{"formula": "regular Si-O bond near the interface of SiO2 on the polar faces of 4H-SiC", "case": "0.1 Å into the amorphous SiO2 from interface 1, the Si face, (0001), of 4H-SiC against SiO2, total charge 0, reaction: Si-O + H2 → Si-H + H-O", "xc": "r²SCAN+rVV10 + transition-state theory with a kT/h prefactor", "remark": "one path at one site in one model; not checked against measurements", "log10 k_r (s⁻¹, ZPE-corrected, T = 125 °C)": 4.8, "log10 k_r (s⁻¹, ZPE-corrected, T = 400 °C)": 8.3}
{"formula": "TiSi2", "sg": "Cmcm", "case": "randomly placed Si atoms on Ti sites, 3.0 per 100 lattice sites, or 9% of the Ti sites", "xc": "LDA on PBEsol geometries", "remark": "many defects may have changed form on relaxing", "electronic density of states at the Fermi energy, N(E_F) [states/(eV atom)]": 0.30}
{"formula": "Cl-terminated Si(100)-(2×1) (one Cl per dimer atom)", "case": "one impact of a neutral 35 eV Ar atom, incident along the normal, on a line that passes 1.91 Å from Si 1.2 Å below the top and 0.14 Å from Si 2.5 Å below the top, slab at 0 K, depths below the host's highest atom, negative above it", "xc": "r²SCAN molecular dynamics", "remark": "one trajectory, not a mean", "instantaneous separation r between the projectile and its nearest neighbour at 548.7 fs [Å]": 2.74}
{"formula": "amorphous InGaZnO4 (cooled at 3 K/ps)", "case": "O atom (neighbours Ga at 1.84 Å (which has 4 O), Ga at 1.85 Å (4 O), Zn at 2.06 Å (5 O); H at 2.27 Å; 2.27 Å from the defect) at an O vacancy holding one H (charge -1; as H on metal; the missing O was bonded to 3 In; nearest metals In at 1.9 Å, In at 1.9 Å, In at 2.0 Å, Zn at 2.9 Å and Ga at 3.5 Å)", "xc": "HSE06 on r²SCAN geometries", "remark": "such values missed their lab check; a learned potential made the glass; metals trap two of the electrons, and in HSE06 such forms are almost never as stable as charge +1; includes a lasting rearrangement of the glass", "¹⁷O quadrupolar coupling constant C_Q [MHz]": -3.83, "EFG asymmetry parameter η": 0.76}
{"formula": "clean (100)-oriented TiN surface", "case": "P atom (bonded to 3 H, and to Ti of the surface) of intact adsorbed PH3, adsorbed at a surface density of 0.86 × 10¹⁴ per cm²", "xc": "r²SCAN+rVV10", "P–H bond length [Å]": 1.42, "d(P–Ti_surf) [Å]": 2.63, "height above the topmost non-hydrogen atom of the adsorbate-free surface [Å]": 2.5}
{"formula": "cobalt disilicide", "sg": "Fm-3m, no. 225", "case": "cubic fluorite phase, [221] tensile loading, zero lateral and shear stresses", "xc": "DFT (PBEsol)", "remark": "the same calculation in r2SCAN missed its lab check; the functionals may not fail in the same way", "ideal strength in tension (first peak of the true stress vs. strain curve) [GPa]": 31.4}
{"formula": "Ta(CH3OH)(NH2)/ε-TaN(10-11) (N-terminated surface)", "xc": "rev-vdW-DF2", "remark": "this method missed its lab check", "formation energy E_f with respect to solid tantalum and gaseous CH4, H2O, NH3 and H2 [eV]": -0.72}
{"formula": "Al2Ca", "sg": "Fd-3m", "case": "0.2 at.% excess Al", "xc": "PBEsol + transition-state theory with r²SCAN vibrations", "remark": "the same calculation in r2SCAN missed its lab check on diffusion in compounds; a lower path may exist", "E_a of the formula-unit net-transport diffusivity (not tracer) at 300 °C [eV]": 2.50, "log10 D of whole formula units (D in cm²/s, net transport, not tracer) at 100 °C": -31.3, "log10 D of whole formula units (D in cm²/s, net transport, not tracer) at 300 °C": -21.6, "log10 D of whole formula units (D in cm²/s, net transport, not tracer) at 400 °C": -18.3}
{"formula": "hafnon (hafnium orthosilicate)", "case": "As dopant on an O site (As_{O})", "xc": "hybrid DFT (HSE06)", "remark": "the host's gap may be too narrow; not checked against measurements", "(3+/+) CTL above the VBM [eV]": 2.79, "(3+/+) CTL below the CBM [eV]": 4.42, "(+/0) CTL above the VBM [eV]": 3.41, "(+/0) CTL below the CBM [eV]": 3.81, "(0/−) CTL above the VBM [eV]": 4.30, "(0/−) CTL below the CBM [eV]": 2.91}
{"formula": "aqueous cleavage of the Si-Sb bond of SiH2(OH)-SbH2 (a cluster model of antimony-doped silicon) by F⁻", "case": "3 additional explicit water molecules, 1 M etchant, associative mechanism", "xc": "ωB97M-V/SMD//B3LYP-D4", "remark": "this method missed its lab check", "gas-phase electronic component of the free-energy barrier at 25 °C [kJ/mol]": -92.0, "implicit solvation contribution to the free energy barrier at 25 °C [kJ/mol]": 65.6, "zero-point component ΔE_ZPE of the Gibbs activation energy at 25 °C [kJ/mol]": 12.0, "thermal enthalpy part of the Gibbs energy barrier at 25 °C [kJ/mol]": -2.7, "−TΔ‡S (25 °C) [kJ/mol]": 58.8}
{"formula": "reaction Rh(acac)3* → Rh(CH3C(O)CHC(CH2)O)(acac)2* + H* on Rh(111) precovered with 5.7 CO per nm²", "case": "1.57 nm² cell, acac: acetylacetonate", "xc": "harmonic transition-state theory on optB88-vdW//rev-vdW-DF2", "remark": "the same calculation in rev-vdW-DF2 missed its lab check on clean surfaces' barriers; any barrier to entering the layer is left out; may be too fast, as any rise to the separated fragments isn't counted", "log10 of the reactive sticking coefficient at 300 °C, neglecting site blocking by the layer": 0.0}
{"formula": "(110)-oriented IrO2 with a clean surface", "case": "etch step CH3Cl(g) → CH3 (on 1 Ir) + Cl (on 1 Ir) (CH3Cl breaking its C-Cl bond), 1.20 nm² surface cell", "xc": "rev-vdW-DF2//r²SCAN+rVV10", "remark": "not checked against measurements; its electronic state is in doubt", "ΔE_rxn (separated reactants → product) [eV]": -2.33}
{"formula": "La_Hf at the 180° domain wall on (110) in polar orthorhombic Hf0.5Zr0.5O2 (space group Pca2_1)", "case": "with the tetragonal pattern reversed and the polar layers in register, cations ordered in planes that alternate along c, charge -1, defect at (0.5, 0.5, 0) of the non-polar parent's cell, one defect per 74 Å² of wall", "xc": "HSE06 on r²SCAN+rVV10 geometries", "remark": "not checked against measurements; uncorrected for its images' field, which can attract the wall", "defect binding energy at the domain wall, where positive values favor binding [eV]": 0.331, "absolute domain-to-domain energy difference of the defect [eV]": 0.000}
{"formula": "polar orthorhombic (Pca21) HfO2 with Ti on 12.5% of the cation sites", "case": "fully relaxed, one Hf28Ti4O64 SQS, uniform shift-across (SA) switching path through Pbcm, O passing through the cation planes", "xc": "r²SCAN+rVV10", "remark": "not checked against measurements", "polarization switching barrier [meV per formula unit]": 134.8, "relative energy of the reversed state (initial state = 0, dopants not redistributed) [meV per formula unit]": -0.2, "P_sp (half the switching charge along c) [μC/cm²]": 69.5}
{"formula": "Ru(0001) (clean surface)", "case": "C atom (bonded to 3 C and Ru; one of 2 alike) of intact adsorbed Ru(EtCp)2, adsorbed at a surface density of 0.99 × 10¹⁴ per cm²", "xc": "r²SCAN ΔSCF on r²SCAN+rVV10 geometries", "remark": "not checked against measurements; at best metastable, as a reacted form is lower; the hole is probably overscreened in this small cell; a charge-transfer final state, so the main line may lie higher", "core-level C 1s binding-energy shift (relative to C bonded to 3 C and Ru in gaseous Ru(EtCp)2, after adding the adsorbate-free surface's work function) [eV]": 0.45, "final-state (screening) part of the C 1s shift (relative to C bonded to 3 C and Ru in gaseous Ru(EtCp)2, after adding the adsorbate-free surface's work function) [eV]": -1.61}
{"formula": "Pt on Se's site in free-standing monolayer 1T-PtSe2", "xc": "rev-vdW-DF2", "remark": "depends on the cell's size; not checked against measurements", "formation energy when neutral (from fcc Pt and solid Se) [eV]": 1.82, "formation energy at q = 0 under platinum-rich conditions [eV]": 1.38, "formation energy at q = 0 under selenium-rich conditions [eV]": 2.70}
{"formula": "gas-phase protolysis MoH2Cp2 + HI → MoH2CpI + CpH", "xc": "ωB97X-D3(BJ)", "ΔS_r(T = 298 K, P = 1 bar) [J/(mol K)]": 56.2, "zero-point energy difference (products minus reactants) [kJ/mol]": 5.6}
{"formula": "α-cristobalite SiO2(101) with 4.9 single silanols per nm²", "case": "band of the antisymmetric Mo-Cl stretch of Cl bonded to Mo (the lower in wavenumber of 2 such; one mode per cell) at the reacting site before the step O-MoCl4* + H2O + H2O → O-MoCl3(OH)* + HCl + H2O (earlier: MoCl5 binds at O-H and loses Cl as HCl), 1.6 nm² cell", "xc": "r²SCAN+rVV10", "remark": "such values missed their lab check in r2SCAN+rVV10; less sure, as it couples to atoms that were held", "wave number (harmonic) [cm^-1]": 376}
{"formula": "ZrSi2-type LuGe2", "xc": "r²SCAN with spin–orbit coupling", "remark": "not checked against measurements", "ballistic conductance per unit area across the (111) plane [×10¹⁵ S/m²]": 0.631, "ballistic conductance per area, mean over all planes [×10¹⁵ S/m²]": 0.575}
{"formula": "aqueous-phase oxidation of Si(OH)3-SiH3 (a model cluster for silicon) by HO2⁻ at the Si-Si bond", "case": "stepwise oxidation mechanism, 2 additional explicit waters, etchant concentration 1 mol/L", "xc": "ωB97M-V/C-PCM//B3LYP-D4", "remark": "this method missed its lab check; the change with temperature is unreliable", "common logarithm of the transition-state theory (TST) rate per bond per second in 1 molar etchant at 80 °C": 8.6}
{"formula": "gas-phase dissociative ionization e⁻ + Pd(allyl)(NH2) → Pd(allyl) + NH2⁺ + 2 e⁻", "xc": "ωB97M-V//ωB97X-D3(BJ)", "remark": "not checked against measurements; unsure, as CCSD(T) disagrees", "thermochemical threshold at 0 K [eV]": 13.84}
{"formula": "bare Mo(110) slab", "case": "bis(ethylcyclopentadienyl)ruthenium adsorbed on a full inhibitor layer of pyridine (bound by pyridine → C5H4N* + ½ H2; 4.6 per nm²), less one molecule per cell,, 1.54 nm² slab cell, gas phase at 10 Pa", "xc": "transition-state theory on optB88-vdW//r²SCAN+rVV10", "remark": "not checked against measurements; with estimated vibrations", "log10 of the equilibrium site occupancy (fraction of sites) by the intact molecule at 250 °C, neglecting reactions": -4.6}
{"formula": "Hf(cyclo[CCHCHCHCH]) adsorbed on Hf/N-terminated HfN(100)", "xc": "RPBE//rev-vdW-DF2", "remark": "the same calculation in rev-vdW-DF2 missed its lab check; the program warned about an electronic state", "reaction energy of formation from solid hafnium, gaseous CH4 and gaseous H2 [eV]": 6.85}
{"formula": "bare W(110) slab", "case": "(cyclopentadienyl)tris(dimethylamido)hafnium adsorbed on a full inhibitor layer of trimethoxy(propyl)silane (bound by Si(nPr)(OMe)3 → SiC5H13O2* + CH2O* + ½ H2; 2.0 per nm²), 1.48 nm² slab cell, gas phase at 10 Pa", "xc": "transition-state theory on r²SCAN+rVV10", "remark": "not checked against measurements; with estimated vibrations", "log10 of the equilibrium site occupancy (fraction of sites) by the intact molecule at 250 °C, neglecting reactions": -7.3}